Computed values

Formula	System	Theory	Remark	Result
amorphous HfO2 surface bearing 6.7 OH groups per nm²	reaction Hthd → thd* + H* (by O-H scission; Hthd = 2,2,6,6-tetramethyl-3,5-heptanedione (enol)), 2.39 nm² surface unit cell, gas-phase pressure of 10 Pa	transition-state theory on r²SCAN+rVV10	this method missed its lab check on sticking probabilities; a lower path may exist; an unconfirmed saddle; one patch of a glass that a learned potential made; other bonds change too; the product can fall back, so it assumes a further step that takes 1 s; with estimated vibrations	log10 of the net rate per site in s⁻¹, ignoring competing reactions (150 °C) 0.8; log10 of the net rate per site in s⁻¹, ignoring competing reactions (250 °C) 0.6; log10 of the net rate per site in s⁻¹, ignoring competing reactions (350 °C) -1.0; log10 of the net rate per site in s⁻¹, ignoring competing reactions (450 °C) -2.9
amorphous SiO2 surface bearing 4.1 OH groups per nm²	reaction O-H* + MoF6 → O-MoF5* + HF at a full inhibitor layer of ethanol (bound by EtOH + OH* → C2H5O* + H2O; 3.4 per nm²), less one molecule per cell,, 1.45 nm² surface unit cell, gas-phase pressure of 10 Pa	transition-state theory on HSE06-D3(BJ)//r²SCAN+rVV10	not checked against measurements; one patch of a glass that a learned potential made; the slab has a lower form; with estimated vibrations	log10 of the net rate per site in s⁻¹, ignoring competing reactions (250 °C) -4.2; log10 of the net rate per site in s⁻¹, ignoring competing reactions (400 °C) -3.5; log10 of the net rate per site in s⁻¹, ignoring competing reactions (550 °C) -3.0
Ru (0001), bare	reaction [C4H10O3P]H* + Ru(EtCp)2 → [C4H10O3P]Ru(EtCp)* + EtCpH (Ru(EtCp)2 = bis(ethylcyclopentadienyl)ruthenium) at a full inhibitor layer of butylphosphonic acid (bound by BuPO3H2 → PC4H10O3* + ½ H2; 5.7 per nm²), less one molecule per cell,, 1.57 nm² surface unit cell, gas-phase pressure of 10 Pa	transition-state theory on rev-vdW-DF2//r²SCAN+rVV10	not checked against measurements; from a constrained structure, not a true saddle; the final products' energy is unknown; the reference layer relaxed to a lower form; with estimated vibrations	log10 of the net rate per site in s⁻¹, ignoring competing reactions (150 °C) -40.3; log10 of the net rate per site in s⁻¹, ignoring competing reactions (250 °C) -32.9; log10 of the net rate per site in s⁻¹, ignoring competing reactions (350 °C) -27.8
amorphous Si3N4 with 4.3 NH2 and 4.3 NH per nm²	reaction N-H* + AlMe2(OiPr) → N-AlMe2* + iPrOH (AlMe2(OiPr) = isopropoxodimethylaluminium), 1.16 nm² cell, gas at 10 Pa	transition-state theory on HSE06-D3(BJ)//r²SCAN+rVV10	r2SCAN+rVV10 missed its lab check on sticking probabilities; a lower path may exist; its edge-sharing tetrahedra may be unusually reactive; one patch of a glass that a learned potential made; the slab has a lower form	log10 of the net rate per site in s⁻¹, ignoring competing reactions (150 °C) 3.7; log10 of the net rate per site in s⁻¹, ignoring competing reactions (250 °C) 4.3; log10 of the net rate per site in s⁻¹, ignoring competing reactions (350 °C) 4.3; log10 of the net rate per site in s⁻¹, ignoring competing reactions (450 °C) 4.3
amorphous Al2O3 surface bearing 7.2 OH groups per nm²	reaction Mo(CO)6 → Mo(CO)5* + CO at a full inhibitor layer of benzenethiol (bound by PhSH + OH* → C6H5S* + H2O; 2.7 per nm²), less one molecule per cell,, 1.11 nm² surface unit cell, gas-phase pressure of 10 Pa	transition-state theory on HSE06-D3(BJ)//r²SCAN+rVV10	not checked against measurements; one patch of a glass that a learned potential made; the slab has a lower form; with estimated vibrations	log10 of the net rate per site in s⁻¹, ignoring competing reactions (150 °C) -11.8; log10 of the net rate per site in s⁻¹, ignoring competing reactions (250 °C) -9.7; log10 of the net rate per site in s⁻¹, ignoring competing reactions (350 °C) -8.2
W (110), bare	reaction [Cl]* + Hf(NMe2)4 → NMe2* + [Cl]Hf(NMe2)3 (Hf(NMe2)4 = tetrakis(dimethylamido)hafnium) at a full inhibitor layer of chlorotrimethylsilane (bound by SiMe3Cl → SiC3H9* + Cl*; 2.0 per nm²), 1.48 nm² surface unit cell, gas-phase pressure of 10 Pa	transition-state theory on rev-vdW-DF2//r²SCAN+rVV10	not checked against measurements; from a constrained structure, not a true saddle; with estimated vibrations	log10 of the net rate per site in s⁻¹, ignoring competing reactions (150 °C) -13.2; log10 of the net rate per site in s⁻¹, ignoring competing reactions (250 °C) -12.0; log10 of the net rate per site in s⁻¹, ignoring competing reactions (350 °C) -11.1
bare TiN(100)	reaction Ru(PhEt)(Et-chd) → Ru(PhEt)* + Et-chd* (Ru(PhEt)(Et-chd) = (1-ethyl-1,4-cyclohexadiene)(ethylbenzene)ruthenium) at a full inhibitor layer of acetylacetone (enol) (bound by Hacac → C5H7O2* + ½ H2; 3.4 per nm²), 1.78 nm² cell, gas at 10 Pa	transition-state theory on optB88-vdW//r²SCAN+rVV10	not checked against measurements; a surface atom is drawn up, over an unknown barrier; from a constrained structure, not a true saddle; its electronic state is in doubt; the final products' energy is unknown; with estimated vibrations	log10 of the net rate per site in s⁻¹, ignoring competing reactions (150 °C) -73.6; log10 of the net rate per site in s⁻¹, ignoring competing reactions (250 °C) -59.8; log10 of the net rate per site in s⁻¹, ignoring competing reactions (350 °C) -50.4